{"formula": "GaP with 10^15.6 beryllium dopant atoms per cubic centimetre, synthesized at 750 °C with the anion share set to 0", "xc": "VASP (PBEsol with hybrid band edges)", "log10 of the holes per cm³": 15.60, "acceptor level [eV]": 0.0392, "supersaturation [eV]": -1.17}
{"formula": "GaAs, doped with 10^17.2 cm⁻³ Be, grown at 800 °C with anion share 0.35", "xc": "VASP (PBEsol with hybrid band edges)", "log10 of the holes per cm³": 17.17, "log10 of the compensating charge per cm³": 13.14, "log10 of the solubility per cm³": 19.78, "supersaturation [eV]": -1.10}
{"formula": "crystal of BP with beryllium doping of 10^19.6 per cm³, thermally annealed at 600 °C following 1050 °C growth at anion share 0.5 under hydrogen at 10^−1 bar", "xc": "HSE (25% exact exchange, 33% in cubic BN) defect energies in mass action", "log10 of the holes per cm³": 19.60, "supersaturation [eV]": 0.522}
{"formula": "MoSe2 with 10^20.46 niobium dopant atoms per cubic centimetre, synthesized at 1100 °C with the anion share set to 0.85", "xc": "Our DFT code (r2SCAN)", "log10 of the holes per cm³": 20.46, "acceptor level [eV]": 0.0840, "log10 of the solubility per cm³": 20.93, "supersaturation [eV]": -0.305}
{"formula": "ZnTe with 10^18.8 phosphorus dopant atoms per cubic centimetre, synthesized at 1000 °C with the anion share set to 0.1", "xc": "Our DFT code (r2SCAN)", "log10 of the holes per cm³": 18.80, "log10 of the compensating charge per cm³": 13.9, "log10 of the solubility per cm³": 20.43, "supersaturation [eV]": -0.885}
{"formula": "GaSb with 10^19.55 beryllium dopant atoms per cubic centimetre, synthesized at 630 °C with the anion share set to 0.7", "xc": "HSE (33% exact exchange) defect energies in mass action", "log10 of the holes per cm³": 19.55, "log10 of the compensating charge per cm³": 15.13, "log10 of the solubility per cm³": 20.01, "supersaturation [eV]": -0.205}
{"formula": "MoS2 with 45% WS2, doped with 10^20.7 cm⁻³ Nb, grown at 900 °C with anion share 1", "xc": "VASP (PBEsol)", "log10 of the holes per cm³": 20.70, "log10 of the solubility per cm³": 20.76, "supersaturation [eV]": -0.0398}
{"formula": "4H-SiC crystal grown at 2150 °C (anion share 1) with Al incorporated at 10^18.35 cm⁻³", "xc": "VASP (PBEsol with hybrid band edges)", "log10 of the holes per cm³": 16.12, "acceptor level [eV]": 0.354, "log10 of the compensating charge per cm³": 14.98, "supersaturation [eV]": -1.50}
{"formula": "BAs with 10^19.2 beryllium dopant atoms per cubic centimetre, synthesized at 900 °C with the anion share set to 0.8", "xc": "HSE06 (33% exact exchange in cubic BN) defect energies in mass action", "log10 of the holes per cm³": 19.20, "log10 of the solubility per cm³": 18.99, "supersaturation [eV]": 0.0983}
{"formula": "WS2 with 10^20.7 niobium dopant atoms per cubic centimetre, synthesized at 1100 °C with the anion share set to 0.8", "xc": "VASP (PBEsol)", "log10 of the holes per cm³": 20.70, "acceptor level [eV]": 0.110, "log10 of the solubility per cm³": 20.93, "supersaturation [eV]": -0.184}
{"formula": "crystal of silicon grown at 1100 °C with gallium impurities at a density of 10^17.5 cm⁻³", "xc": "VASP (PBEsol)", "log10 of the holes per cm³": 17.45, "acceptor level [eV]": 0.0362, "log10 of the compensating charge per cm³": 12.24}
{"formula": "SnSe with 10^17.5 lithium dopant atoms per cubic centimetre, synthesized at 400 °C with the anion share set to 0.5", "xc": "Our DFT code (r2SCAN)", "log10 of the holes per cm³": 19.25, "acceptor level [eV]": 0.000865, "log10 of the compensating charge per cm³": 12.77, "supersaturation [eV]": -0.422}
{"formula": "GaAs with 25% AlAs, doped with 10^18.35 cm⁻³ Be, grown at 400 °C with anion share 0.5 and 10^−1 bar of hydrogen, annealed at 400 °C", "xc": "VASP (PBEsol with hybrid band edges)", "log10 of the holes per cm³": 18.22, "acceptor level [eV]": 0.0324, "log10 of the compensating charge per cm³": 16.02, "supersaturation [eV]": 0.0137}
{"formula": "crystal of silicon grown at 1200 °C with boron impurities at a density of 10^18.15 cm⁻³", "xc": "VASP (PBEsol)", "log10 of the holes per cm³": 18.12, "log10 of the compensating charge per cm³": 13.03, "log10 of the solubility per cm³": 20.22, "supersaturation [eV]": -0.735}
{"formula": "GaP, doped with 10^17 cm⁻³ C, grown at 900 °C with anion share 0", "xc": "VASP (PBEsol with hybrid band edges)", "log10 of the holes per cm³": 16.98, "acceptor level [eV]": 0.0392, "log10 of the compensating charge per cm³": 12.58, "supersaturation [eV]": 0.393}
{"formula": "CdTe with 10^18 lithium dopant atoms per cubic centimetre, synthesized at 600 °C with the anion share set to 0.2", "xc": "VASP (PBEsol with hybrid band edges)", "log10 of the holes per cm³": 14.57, "log10 of the compensating charge per cm³": 17.69, "log10 of the solubility per cm³": 20.64, "supersaturation [eV]": -0.387}
{"formula": "GaSe co-doped with 10^16 cm⁻³ Cd and 10^16 cm⁻³ O and grown at 900 °C with an anion share of 1", "xc": "Our DFT code (r2SCAN)", "log10 of the holes per cm³": 15.96, "acceptor level [eV]": 0.124, "log10 of the solubility per cm³": 18.03, "supersaturation [eV]": -0.549}
{"formula": "MoS2 with 10^19.8 niobium dopant atoms per cubic centimetre, synthesized at 1100 °C with the anion share set to 0.76", "xc": "Our DFT code (r2SCAN)", "log10 of the holes per cm³": 19.80, "acceptor level [eV]": 0.0980, "log10 of the solubility per cm³": 20.85, "supersaturation [eV]": -0.677}
{"formula": "GaAs, doped with 10^19.7 cm⁻³ Zn, grown at 550 °C with anion share 1", "xc": "VASP (PBEsol with hybrid band edges)", "log10 of the holes per cm³": 19.62, "acceptor level [eV]": 0.0223, "supersaturation [eV]": 0.118}
{"formula": "CuI–CuBr mixed crystal with 20% CuBr and Zn impurities at a density of 10^15 cm⁻³ (growth conditions: 200 °C, anion share 0.92)", "xc": "HSE (33% exact exchange) defect energies in mass action", "log10 of the holes per cm³": 20.30}
{"formula": "germanium grown at 900 °C with gallium and tin doping concentrations of 10^20.4 and 10^20 cm⁻³", "xc": "Our DFT code (r2SCAN)", "log10 of the holes per cm³": 20.40, "acceptor level [eV]": 0.00847}
{"formula": "AlAs–GaAs mixed crystal with 40% GaAs and Be impurities at a density of 10^19.55 cm⁻³ (growth conditions: 900 °C, anion share 0.8)", "xc": "VASP (PBEsol with hybrid band edges)", "log10 of the holes per cm³": 19.43, "supersaturation [eV]": -0.0999}
{"formula": "SnS with 10^18.8 sodium dopant atoms per cubic centimetre, synthesized at 350 °C with the anion share set to 1", "xc": "HSE (33% exact exchange) defect energies in mass action", "log10 of the holes per cm³": 18.82, "log10 of the compensating charge per cm³": 12.73, "supersaturation [eV]": -0.112}
{"formula": "crystal of silicon grown at 690 °C with aluminum impurities at a density of 10^20.2 cm⁻³", "xc": "VASP (PBEsol with hybrid band edges)", "log10 of the holes per cm³": 19.78, "log10 of the solubility per cm³": 18.17, "supersaturation [eV]": 0.637}
{"formula": "MoTe2 with 10^19.8 niobium dopant atoms per cubic centimetre, synthesized at 550 °C with the anion share set to 0.7", "xc": "HSE06 defect energies with mass action", "log10 of the holes per cm³": 19.22, "supersaturation [eV]": -0.342}
{"formula": "GaP, doped with 10^19.3 cm⁻³ Be, grown at 1000 °C with anion share 0.5", "xc": "HSE (33% exact exchange) defect energies in mass action", "log10 of the holes per cm³": 19.25}
{"formula": "CuI co-doped with 10^20.7 cm⁻³ Li and 10^19.5 cm⁻³ Ag and grown at 300 °C with an anion share of 1", "xc": "VASP (PBEsol with hybrid band edges)", "log10 of the holes per cm³": 19.37, "log10 of the compensating charge per cm³": 17.47, "log10 of the solubility per cm³": 21.36, "supersaturation [eV]": -0.0755}
{"formula": "silicon–germanium with 6% germanium content, grown at 900 °C and doped with boron to 10^19.5 atoms/cm³", "xc": "Our DFT code (r2SCAN)", "log10 of the holes per cm³": 19.50, "acceptor level [eV]": 0.0262, "supersaturation [eV]": -0.0325}
{"formula": "silicon grown at 900 °C with gallium and tin doping concentrations of 10^20.16 and 10^20.1 cm⁻³", "xc": "VASP (PBEsol with hybrid band edges)", "log10 of the holes per cm³": 20.16, "supersaturation [eV]": 0.332}
{"formula": "GaSb with 10% GaAs, doped with 10^18.85 cm⁻³ Zn, grown at 500 °C with anion share 0.7 and 10^−1 bar of hydrogen, annealed at 400 °C", "xc": "VASP (PBEsol with hybrid band edges)", "log10 of the holes per cm³": 18.85, "acceptor level [eV]": 0.0118, "log10 of the compensating charge per cm³": 13.99, "supersaturation [eV]": -0.486}
{"formula": "4H-SiC crystal grown at 1400 °C (anion share 0.5) with Ga incorporated at 10^17.4 cm⁻³", "xc": "VASP (PBEsol with hybrid band edges)", "log10 of the holes per cm³": 14.66, "log10 of the compensating charge per cm³": 12.96, "supersaturation [eV]": 0.00361}
{"formula": "crystal of GaSb with zinc doping of 10^19.26 per cm³, thermally annealed at 350 °C following 400 °C growth at anion share 0.5 under hydrogen at 10^−4 bar", "xc": "VASP (PBEsol)", "log10 of the holes per cm³": 19.29, "log10 of the solubility per cm³": 20.48, "supersaturation [eV]": -0.509}